Simulation summary

Calculations on a neutral V-on-Ti antisite in TiVO4 in Cmmm (24-atom cell) with DFT-LDA (remark: doubtful: the average over energy may be far from the value at the Fermi level itself, and can even change the other way) yield a density of states N(E) averaged over approximately EF ± 0.4 eV of 0.475 states/eV per atom and a spin polarization near EF of 75.64 %. With GGA-PBE, we obtain for a neutral Cd vacancy in CaCd3 in Pm-3m (32-atom cell) a density of states N(E) averaged over approximately EF ± 0.4 eV of 0.506 states/eV per atom.